DFT results

DD-PBE0 on HSE06 geometries predicts that the B–H complex (B_Mg–H_i) in B1 MgO (charge +1, spin 1/2, about Cs symmetry, nucleus: Mg with 6 O at 2.03 to 2.12 Å and 1 B at 2.52 Å, 2.52 Å from the atom with the most spin, mean of 2 alike) (remark: this charge is never the stable one; the isotropic part lacks core polarization) has a ²⁵Mg Fermi contact term a_iso of -1.52 MHz and an anisotropic ²⁵Mg hyperfine coupling constant b (A∥ = a + 2b) of -0.14 MHz.